Computed values

compound  symmetry  case  measured  theory  remark  E_surf [J/m^2]
hexagonal close-packed Ni (10-10)  -  4.3 Å film  Ni (Fm-3m): mean surface energy = 1.94 J/m² (at melting point, in vacuum, zero creep)  CHGNet 0.3.0 (machine-learned potential)  -  1.91
NiCuAl2 intermetallic  P4/mmm, no. 123  (110) surface, 4.1 Å film  -  PW91  doubtful: it includes the strain energy of another functional's geometry  1.21
NbAs2  C2/m  (100) surface, 8.1 Å film  -  SevenNet-l3i5 (machine-learned potential)  -  1.15
wurtzite CdS (10-10)  P6_3mc, no. 186  3.6 Å film  -  PBEsol  -  0.32